Formula; Symmetry; Functional; Opposite-spin valence band edge below the VBM [eV]; Energy of the other spin channel's band edge above the conduction band minimum [eV]
Sr2GdTaO6; P21/c; r²SCAN; 0.23; 0.22